DFT results

trigonal GaGeSb (P-3m1, #164) by r2SCAN+rVV10 -> ⟨q_Bader⟩(Ga) 0.26 e, ⟨q_Bader⟩(Ge) 0.02 e, ⟨q_Bader⟩(Sb) -0.28 e
tetragonal Ba2InGa7 (P-4m2, #115) by r²SCAN (remark: metallic, and in good metals electrons carry most of the heat) -> Pugh's ductility index (B/G) 1.57, longitudinal elastic wave velocity (v_l) 3.91 km/s, shear-wave speed c_s 2.30 km/s, average sound velocity 2.55 km/s, T_D 266 K, glass limit of κ_lat 0.58 W/(m·K)
orthorhombic Ba2ZnGa2 (Immm, #71) by r²SCAN -> magnetic polarization J 0.046 T, degree of spin polarisation at the Fermi energy 6 %
rhombohedral C30H25BBr3N6Tl (R3, #146) by r2SCAN+rVV10 -> V_zz(Br) 77.4 ×10²¹ V/m², quadrupole asymmetry parameter for bromine 0.06, absolute value of the nuclear quadrupole coupling constant of bromine 578 MHz, maximum bromine nuclear quadrupole resonance (NQR) frequency 289 MHz
Li2Nb4O11 (C2/c) by r2SCAN shifted to the HSE06 gap -> real part of the refractive index for E ∥ a at 589 nm 2.26, RI at 589 nm (along b) 2.30, refractive index along c* at a wavelength of 589 nm 2.37
trigonal KScPuBr6 (P-31c, #163) by r2SCAN+U -> magnetization M 0.67 μB per atom
monoclinic RhV2S6 (C2/m, #12) by r2SCAN+rVV10 -> CIELAB lightness 69, CIE a* -1, b* coordinate in CIELAB colour space 0.00, chroma (C*_ab) 1
Ta2VRh (Ama2) by r²SCAN -> absorptive part of the interband relative permittivity at 3 eV 15, absorptive part of the interband relative permittivity at 5 eV 13
rhombohedral BaCu2Ga (R-3m, #166) by r²SCAN -> absolute value of the nuclear quadrupole coupling constant of copper 34.2 MHz, maximum copper nuclear quadrupole resonance (NQR) frequency 17.1 MHz, V_zz(Ga) 8.15 ×10²¹ V/m², quadrupole asymmetry parameter for gallium 0.00, absolute value of the nuclear quadrupole coupling constant of gallium 33.7 MHz, maximum gallium nuclear quadrupole resonance (NQR) frequency 16.8 MHz
monoclinic Cs2Ho2NpSe6 (C2/m, #12) by r2SCAN+rVV10 -> maximum atomic-sphere spin moment excluding 4f moments 3.05 Bohr magnetons
rhombohedral AgCd2PuO6 (R3, #146) by r2SCAN+U -> ΔE_f -1.55 eV/atom
orthorhombic Rb2Ag2SnTe4 (Fmm2, #42) by r2SCAN+rVV10 -> ⟨q_Bader⟩(Rb) 0.78 e, ⟨q_Bader⟩(Ag) 0.12 e, ⟨q_Bader⟩(Sn) 0.80 e, ⟨q_Bader⟩(Te) -0.65 e
orthorhombic La3Rh3Ga8 (Immm, #71) by r²SCAN -> ratio of absorption cross-section to particle volume for a small sphere suspended in water at wavelengths of 400 to 700 nm 13 μm²/μm³, ratio of absorption cross-section to particle volume for a small sphere suspended in water at wavelengths of 700 to 1350 nm 4.5 μm²/μm³
monoclinic RbNdW2O8 (C2/c, #15) by r²SCAN -> elastic stiffness C11 133 GPa, elastic stiffness C12 66.0 GPa, elastic stiffness C13 63.7 GPa, elastic stiffness C22 167 GPa, elastic stiffness C23 85.4 GPa, elastic stiffness C33 153 GPa
La3MnCo8 (R3m) by r²SCAN -> La 5d orbital occupancy per atom 2.8, normalized first moment of the occupied La 5d projected density of states about E_F -2.64 eV, La 4f orbital occupancy per atom 0.3, normalized first moment of the occupied La 4f projected density of states about E_F -1.74 eV, Mn 3d orbital occupancy per atom 5.5, normalized first moment of the occupied Mn 3d projected density of states about E_F -3.05 eV
CaHf2TeO8 (Cmmm) by r2SCAN with spin–orbit coupling -> spin splitting of the valence band 0.00 meV, linear spin-splitting coefficient for holes 0.00 eV Å, conduction-electron spin splitting 0.00 meV, spin-splitting strength α in the conduction band 0.00 eV Å
VFe3Ni4 (I4/mmm) by r²SCAN -> fractional change in magnetic moment per fractional change in volume 0.87, bulk modulus 192 GPa
CrFe2Ni (I-4m2) by r2SCAN with spin–orbit coupling -> magnetocrystalline anisotropy energy per unit volume -0.92 MJ/m³, magneto-crystalline anisotropy energy E_MCA -0.090 meV per magnetic atom, μ₀M_spin 0.74 T
tetragonal Sr2AgAu3As4 (P-4m2, #115) by r²SCAN -> 450 nm reflectance 38 %, 550 nm reflectance 39 %, 633 nm reflectance 42 %, 650 nm reflectance 44 %
tetragonal RbBS2O8 (P4/ncc, #130) by r²SCAN -> shortest S–O bond length 1.43 Å, shortest B–O bond length 1.47 Å, shortest Rb–O bond length 2.90 Å
monoclinic AuSb(PO4)2 (C2/m, #12) by HSE06 -> computed E_g (direct) 3.04 eV, computed energy gap including spin-orbit interaction 2.62 eV, computed lowest direct bandgap including spin-orbit interaction 2.74 eV
Sr3AsP2 (P-62m) by r2SCAN+rVV10 -> m_e* in the ab plane 1.1 mₑ, electron m* (∥ c) 0.14 mₑ
trigonal Cs2LuScS4 (P-3m1, #164) by r2SCAN+rVV10 -> m_h (∥ ab) 0.71 mₑ, hole effective mass along the c axis 18 mₑ
monoclinic Ac4RhIr2 (C2/m, #12) by r²SCAN -> position of the reflectivity dip 630 nm, reflectivity at the dip 45 %
orthorhombic YNiSi3 (Cmmm, #65) by r²SCAN -> absorptive part of the interband relative permittivity at 0.5 eV 36, absorptive part of the interband relative permittivity at 0.75 eV 24, absorptive part of the interband relative permittivity at 1 eV 18, absorptive part of the interband relative permittivity at 1.25 eV 20, absorptive part of the interband relative permittivity at 1.5 eV 18, absorptive part of the interband relative permittivity at 2 eV 20
monoclinic ZnB2S4O16 (P21/c, #14) by r²SCAN -> elastic stiffness C11 66.1 GPa, elastic stiffness C12 50.2 GPa, elastic stiffness C13 43.8 GPa, elastic stiffness C22 138 GPa, elastic stiffness C23 45.1 GPa, elastic stiffness C33 89.9 GPa
trigonal PdIr2O6 (P321, #150) by r²SCAN -> formation energy relative to the convex hull 65 meV/atom, cohesive energy 4.66 eV/atom, density ρ 10.34 g/cm³, formation energy per atom including spin-orbit coupling -0.753 eV/atom
Zr3Pd2CuAl3 (P-62m) by r²SCAN -> absorptive part of the interband relative permittivity at 3 eV 13, absorptive part of the interband relative permittivity at 5 eV 12
orthorhombic Ni2RhZn (Cmmm, #65) by r²SCAN -> V_zz(Ni) -1.82 ×10²¹ V/m², quadrupole asymmetry parameter for nickel 0.03, absolute value of the nuclear quadrupole coupling constant of nickel 7.15 MHz, maximum nickel nuclear quadrupole resonance (NQR) frequency 3.57 MHz, V_zz(Rh) 3.36 ×10²¹ V/m², quadrupole asymmetry parameter for rhodium 0.72
monoclinic SrHg2Sn2 (C2/m, #12) by r²SCAN -> CIELAB lightness 82, CIE a* 1, b* coordinate in CIELAB colour space -2, chroma (C*_ab) 2
rhombohedral NiPd3Sb8 (R-3, #148) by r²SCAN -> average QTAIM atomic volume of Ni 14.4 Å^3, average QTAIM atomic volume of Pd 19.7 Å^3, average QTAIM atomic volume of Sb 24.6 Å^3
orthorhombic Cr2SeS2 (Immm, #71) by HSE06 -> computed band-gap energy 1.28 eV